DFT results

Q: What does OrbMol (a learned potential, on PBE0 structures) give for HF$_{2}$Si-CF$_{3}$ (CF$_{2}$ elimination)?
A: The energy barrier is 1.131 eV and the E$_{rxn}$ is 0.398 eV.

Task: estimate the CCSD(T) at the basis limit result for the reaction between HF, H$_{2}$O and F$_{3}$Si–OSiF$_{3}$.
Answer: energy barrier 0.178 eV and E$_{rxn}$ -0.150 eV

Q: What does OrbMol (a learned potential, on PBE0 structures) give for the reaction between H$_{2}$FSi-OCH$_{3}$ and HF?
A: The energy barrier is 0.411 eV and the E$_{rxn}$ is -0.311 eV.